{"compound": "V_O + Se near the interface of a-SiO₂ on a-InGaZnO₄ (model 2)", "system": "d_int = 0.5 Å (in a-InGaZnO₄, from interface #1)", "method": "HISS", "remark": "one site in one model; a metastable level in HSE06; the glass itself may hold the carrier; includes a wider rearrangement of the stack; the same calculation in HSE06 missed its lab check", "transition level above valence band of amorphous InGaZnO4 (+2/+1) [eV]": 2.68}
{"compound": "an O vacancy with added 2 H near the interface of amorphous Al2O3 on amorphous InGaZnO4", "system": "2.5 Å into the amorphous InGaZnO4 from interface 2", "method": "r2SCAN meta-GGA", "remark": "one site in one model; the glass itself may hold the carrier; the passivant doesn't stay bonded at the defect; includes a wider rearrangement of the stack; an unsure charge correction; the same calculation in HSE06 missed its lab check", "transition level above valence band of amorphous InGaZnO4 (+4/+2) [eV]": 1.30}
{"compound": "V_O + H near the interface of a-HfO₂ on a-InGaZnO₄", "system": "d_int = 0.0 Å (in a-HfO₂, from interface #1)", "method": "TASK", "remark": "one site in one model; the glass itself may hold the carrier; the passivant doesn't stay bonded at the defect; includes a wider rearrangement of the stack; its depth differs with its charge; the same calculation in HSE06 missed its lab check", "transition level above valence band of amorphous InGaZnO4 (+3/+1) [eV]": 2.21}